Simulation summary

Within a mean-field microkinetic model on rev-vdW-DF2 (worse than guessing on published processes), tungsten thermal ALD on the W(110) surface by alternating WBr5 and CH3CH2OH pulses (doses: 10 Pa for 2 s then 100 Pa for 10 s, with 5 s purges) (remark: this model missed its lab check; no growth of W; that may be false, as this functional puts deposition too far uphill) is found to have a net W growth per cycle (100 °C) of 0.00 atoms/nm², a net W growth per cycle (200 °C) of 0.00 atoms/nm² and a net W growth per cycle (300 °C) of 0.00 atoms/nm².
Within r2SCAN molecular dynamics, the recoil ejection of Sr from the surface of bare tetragonal SrTiO3(001), TiO2-ended (1.21 nm² slab at 0 K, Sr launched at 21.69 eV along the outward normal from 1.85 Å below the top atom, 12 bonds to substrate O, single run) is found to have a kinetic energy of the Sr along the normal (at 7.85 fs) of 20.73 eV, a kinetic energy of the Sr along the normal (at 16.09 fs) of 17.45 eV, a kinetic energy of the Sr along the normal (at 23.66 fs) of 14.28 eV, a kinetic energy of the Sr along the normal (at 33.55 fs) of 13.07 eV, a kinetic energy of the Sr along the normal (at 41.9 fs) of 13.48 eV and a kinetic energy of the Sr along the normal (at 51.72 fs) of 13.97 eV.